Compound  Space group  System  Method  Remark  Isotropic ⁶⁷Zn hyperfine coupling a [MHz]  Axial ⁶⁷Zn hyperfine coupling b (A∥ = a + 2b) [MHz]
wurtzite ZnO  -  Cu_Zn-S_O associate, charge 0, spin 1/2, about Cs symmetry, nucleus: Zn with 3 O at 1.96 Å and 1 S at 2.25 Å, 3.66 Å from the atom with the most spin, mean of 2 alike  PBEsol on HSE06 geometries  the isotropic part lacks core polarization  -1.21  -0.55
beta-Ga2O3  C2/m  Mg_Ga-Zn_Ga associate, charge -1, spin 1/2, on the Ga site with 4 O at a mean 1.84 Å and the Ga site with 6 O at a mean 2.00 Å, about C1 symmetry, nucleus: Zn with 4 O at 1.89 to 1.99 Å, part of the defect, 1.99 Å from the atom with the most spin  DD-PBE0 on HSE06 geometries  the isotropic part lacks core polarization  -12.7  -1.51
InGaZnO4  P2/m  Co_Ga defect, Ga and Zn ordered in rows, charge -1, spin 3/2, about Cs symmetry, nucleus: Zn with 4 O at 1.94 to 2.01 Å, 3.31 Å from the atom with the most spin, mean of 2 alike  PBEsol on HSE06 geometries  the isotropic part lacks core polarization  1.63  0.22
α-Al2O3  R-3c  Y_Al-Zn_Al associate, charge 0, spin 1/2, about C1 symmetry, nucleus: Zn with 5 O at 1.90 to 2.24 Å, part of the defect, 2.42 Å from the atom with the most spin  DD-PBE0 on HSE06 geometries  the isotropic part lacks core polarization  -14.8  -1.93
wurtzite AlN  P63mc  Zn_Al-V_Al associate, charge -1, spin 3/2, about Cs symmetry, nucleus: Zn with 4 N at 1.97 to 2.03 Å, part of the defect, 1.97 Å from the atom with the most spin  PBEsol on HSE06 geometries  the isotropic part lacks core polarization  -5.96  1.34